Computed values

amorphous Si3N4 with 4.3 NH2 and 4.3 NH per nm², reaction N-H* + Hf(OtBu)4 → N-Hf(OtBu)3* + tBuOH (Hf(OtBu)4 = tetrakis(tert-butoxo)hafnium) at a full inhibitor layer of acetic acid (bound by AcOH + NH2* → C2H3O2* + NH3; 4.3 per nm²), 1.16 nm² cell, gas at 10 Pa by transition-state theory on HSE06-D3(BJ)//r2SCAN+rVV10 (remark: not checked against measurements; crowded by its periodic images; from a constrained structure, not a true saddle; its edge-sharing tetrahedra may be unusually reactive; one patch of a glass that a learned potential made; the slab has a lower form; with estimated vibrations) → Arrhenius activation energy of the reaction from the adsorbed state at 250 °C 2.70 eV, log10 of the first-order rate constant for reaction of the adsorbed species, in s⁻¹, at 250 °C -16.0
bare ruthenium(0001), reaction CoCp(CO)2 → C7H4CoO2* + H* (by C-H scission; CoCp(CO)2 = dicarbonyl(cyclopentadienyl)cobalt) at a full inhibitor layer of butanethiol (bound by BuSH → C4H9S* + ½ H2; 5.7 per nm²), less one molecule per cell,, 1.57 nm² cell, gas at 10 Pa by transition-state theory on optB88-vdW//r2SCAN+rVV10 (remark: not checked against measurements; with estimated vibrations) → Arrhenius activation energy of the reaction from the adsorbed state at 250 °C 0.85 eV, log10 of the first-order rate constant for reaction of the adsorbed species, in s⁻¹, at 250 °C 3.5, common logarithm of the rate coefficient for the reverse process (per second) at 250 °C 8.4, log10 of the reactive sticking coefficient at 250 °C -7.6
amorphous Al2O3 film surface with an areal OH density of 7.2/nm², reaction O-H* + AsH3 → O-AsH2* + H2, 1.11 nm² cell, gas at 10 Pa by transition-state theory on rev-vdW-DF2//r2SCAN+rVV10 (remark: this method missed its lab check on sticking probabilities; a lower path may exist; one patch of a glass that a learned potential made; the slab has a lower form) → Arrhenius activation energy of the reaction from the adsorbed state at 250 °C 1.66 eV, log10 of the first-order rate constant for reaction of the adsorbed species, in s⁻¹, at 250 °C -4.9, log10 of the reactive sticking coefficient at 250 °C -17.7
bare molybdenum(110), reaction [O]* + Mo(CO)6 → [O]Mo(CO)5* + CO at a full inhibitor layer of butanoic acid (bound by nPrCOOH → C4H7O* + O* + ½ H2; 3.9 per nm²), 1.54 nm² cell, gas at 10 Pa by transition-state theory on rev-vdW-DF2//r2SCAN+rVV10 (remark: not checked against measurements; an unconfirmed saddle; with estimated vibrations) → Arrhenius activation energy of the reaction from the adsorbed state at 250 °C 1.81 eV, log10 of the first-order rate constant for reaction of the adsorbed species, in s⁻¹, at 250 °C -8.5, common logarithm of the rate coefficient for the reverse process (per second) at 250 °C 6.6, log10 of the reactive sticking coefficient at 250 °C -22.4